Computed values

ScCu2Al [Fm-3m] / isotropic Eliashberg theory in r2SCAN / superconducting temperature by isotropic Eliashberg theory in r2SCAN 0.0 K
TiRuRhIn [P4/nmm] / isotropic Eliashberg theory in r2SCAN / superconducting temperature by isotropic Eliashberg theory in r2SCAN 0.0 K
Ca2H2Br [P-3m1] / isotropic Eliashberg theory in r2SCAN / superconducting temperature by isotropic Eliashberg theory in r2SCAN 0.2 K
Ti2ZnAl [P4/mmm] / isotropic Eliashberg theory in r2SCAN / superconducting temperature by isotropic Eliashberg theory in r2SCAN 0.3 K